Task: estimate the DFT (PBEsol) result for perovskite-phase SrTiO3 with 2 sodium substituted for strontium and 1 oxygen vacancy for every 8 formula units (lowest arrangement found, stress-free, space group P1, pseudocubic axes a ≤ b ≤ c, single domain at 0 K and fixed strain) (remark: the same calculation in r2SCAN+rVV10 missed its lab check; seems to include a switch that may be irreversible; the cell is polar, so this may be a frozen ferroelectric's response; its symmetry isn't settled; omits the quantum motion that keeps real SrTiO3 non-polar).
Answer: a-axis relative permittivity between −1 and +1 MV/cm 196, induced polarization P_ind (1 MV/cm, E ∥ a, stiffer sense) 13.46 μC cm⁻², volumetric energy density on charging to 1 MV cm⁻¹ in the dielectrically stiffer sense along a 4.97 J/cm³, electric-field-induced polarisation at 1 MV/cm along the softer of the ±a directions 21.06 μC cm⁻² and Wst (1 MV/cm, E ∥ a, softer sense) 6.20 J/cm³

Task: estimate the r²SCAN+rVV10 result for Cl adsorbed on clean Au(100), coverage 11.9 nm⁻² (1.34 nm² cell) (remark: a rebuilt layer, which a real surface needn't reach; from a provisional projection).
Answer: back-bond strength as mean ICOHP before modification, Au–Au bonds that stay intact at surface Au bonding to 1 added Cl -0.69 eV and post-modification mean ICOHP of surviving Au-Au back bonds at surface Au bonded to 1 added Cl -0.72 eV

Task: estimate the DFT (r2SCAN) result for Ga on Si's site next to Mg on Si's site in alpha-quartz SiO2 (space group P3221) (in its lowest form at each charge) (remark: not checked against measurements).
Answer: V_rel (q = 0) 9.8 Å^3

Task: estimate the DD-RSH-CAM result for a niobium substitutional on indium in cubic InAl3P4 (space group P-43m, No. 215) (an ordered alloy).
Answer: zero-phonon energy for electron capture at a centre of charge +1 1.59 eV, reorganisation energy λ for electron capture by a centre of charge +1 0.17 eV, avg. phonon energy (e⁻ capture at q = +1) 45 meV, lower bound on the Huang–Rhys factor S for electron capture in charge state +1 3.7, classical barrier for nonradiative electron capture in the +1 charge state 3.04 eV and peak photon energy emitted if electron capture by the +1 charge state is radiative 1.42 eV

Q: What does r²SCAN+rVV10 on rescaled rev-vdW-DF2 geometries give for H in place of one Si atom 3.4 Å below the Si/Ti-terminated TiSi(210) surface (axes b < c < a, H sits at the side of the vacancy, whose formation is included) (remark: the same calculation in rev-vdW-DF2 missed its lab check on pure metals)?
A: The substitution energy of H for Si, H from gaseous ½ H2, Si returned to solid Si is 1.88 eV and the ΔE_seg (this site minus the equivalent site at 5.0 Å depth) is -0.06 eV.

Q: What does ωB97M-V/SMD//B3LYP-D4 with 12 explicit outer waters give for H⁺ release from [Sc(C4H5O6)(H2O)6]²⁺ yielding [Sc(C4H4O6)(H2O)4]⁺ + 2 H2O in water (ligand, in any protonation state: L-tartrate) (remark: this method missed its lab check; the method's mean absolute error on like measurements is 1.6 log units)?
A: The −log Ka at 25 °C is -0.1 and the standard reaction free energy ΔG° at 25 °C is -0.6 kJ/mol.

Task: estimate the optB88-vdW on rev-vdW-DF2 geometries result for an ordered monolayer of the thiol C4H10S (R-SH → RS* + ½ H2, R = butyl) on clean Ru(10-10) single-crystal surface (3.49 molecules per nm², 2 per cell) (remark: not checked against measurements; noisy by about 0.05 eV).
Answer: work function of the bare surface 5.04 eV

Task: estimate the r²SCAN + one-dimensional multiphonon theory with HSE06 coupling result for a nitrogen substitutional on carbon next to the nitrogen interstitial in 4H-carborundum (on the hexagonal site of C, net spin 1 μB at charge +1 and 0 μB at charge 0, in a metastable form at charge +1) (remark: one charge would lose its carrier to a band; the carrier changes its orbital on the way; from an extrapolated curve; such values missed their lab check badly, and real capture can be far faster).
Answer: direct nonradiative multiphonon hole capture cross section at T = 300 K, initial charge state 0 7.2e-18 cm²

Q: What does ωB97M-V/SMD//B3LYP-D4 with no outer waters give for the neutral complex [Cd(CH2N5)2(H2O)4] in water (distorted octahedral, singlet, ligand bound by 2 ring N; ligand, in any protonation state: 5-aminotetrazolate)?
A: The highest occupied orbital eigenvalue εH is -8.760 eV, the LUMO energy (may be a diffuse state) is 0.678 eV, the implicit solvation energy is -153.9 kJ/mol and the net dipole moment is 8.62 D.

Task: estimate the LAK on r²SCAN geometries result for a Ga atom (bonded to 4 O; 3.83 Å from the defect) at an O vacancy holding one H (charge -1; as H on metal; the missing O was bonded to 1 Ga and 2 Zn; nearest metals Zn at 1.5 Å, Zn at 2.1 Å, Ga at 2.7 Å, Ga at 2.9 Å and Ga at 3.4 Å) in amorphous gallium-zinc oxide (1:1 Ga:Zn) (remark: such values missed their lab check; a learned potential made the glass; metals trap two of the electrons).
Answer: ⁷¹Ga quadrupole coupling constant (C_Q) 15.1 MHz

Task: estimate the TASK result for a germanium vacancy close to the Ge(001)/Al2O3 interface (3.3 Å into the Ge from interface 1, the upper (001) face of Ge against Al2O3, at a site bonded to 4 Ge) (remark: one site in one model; one charge is only metastable; not converged with the cell's size; the same calculation in HSE06 missed its lab check).
Answer: defect level (-3/-4) above EV of germanium 1.01 eV

Q: What does PBEsol ΔSCF on r²SCAN+rVV10 geometries give for a surface Ti atom (bonded to 5 O, and to F of the adsorbate; 0.5 Å below the adsorbate-free surface's top heavy atom; one of 2 alike) beside reacted NF3 (split into NO (with O from the slab, with no bond to the surface) and 3 × F (on Ti)) on clean (101) face of TiO2 in the anatase structure (coverage 0.86 per nm²) (remark: its lab check passed, but had no case like this; its calibration, in a metal, may not carry over; other products may be lower; less sure for a transition metal in a compound)?
A: The EB(Ti 2p3/2) (adsorbate-free surface E_vac = 0, calibrated to one experimental line) is 463.25 eV.